{"formula": "the aqueous cleavage of the Si-N bond of Si(OH)3-NH2 (a cluster model of silicon nitride) by H2SO4", "case": "3 further explicit waters, etchant at 1 mol/L, its parts already together, associative path", "xc": "ωB97M-V/SMD//B3LYP-D4", "remark": "this method missed its lab check", "ΔE_elec of the reactant complex vs. separated reactants [kJ/mol]": -88.3, "electronic energy of the first saddle point (Si–O bond making with H transfer) relative to the separated-reactant asymptote [kJ/mol]": -92.9, "ΔE_elec of the intermediate (adduct) vs. separated reactants [kJ/mol]": -119.7, "electronic energy of TS2 (Si–N bond cleavage and 2 H transfers) relative to separated reactants [kJ/mol]": -69.6, "ΔE_elec of the product complex vs. separated reactants [kJ/mol]": -150.2}
{"formula": "HF2⁻-induced Si–N bond scission at the SiF2-NH unit of the silicon nitride model ring SiF2NH(SiH2NH)2 in water", "case": "3 additional explicit H₂O, etchant at 1 mol L⁻¹, associative reaction path", "xc": "ωB97M-V/SMD//B3LYP-D4", "remark": "this method missed its lab check", "ΔE_elec of the reactant complex vs. separated reactants [kJ/mol]": -32.6, "electronic energy of the first saddle point (Si–F bond making with H transfer) relative to the separated-reactant asymptote [kJ/mol]": -27.6, "electronic energy of intermediate 1 (adduct) referenced to the infinitely separated reactants [kJ/mol]": -58.7, "electronic energy of the second transition state relative to the separated reactants (Si-O forms and H transfer) [kJ/mol]": -14.4, "relative electronic energy of the second intermediate (adduct, separated reactants set to zero) [kJ/mol]": -82.5, "electronic energy of TS3 (Si–N bond cleavage and H transfer) relative to separated reactants [kJ/mol]": -73.7}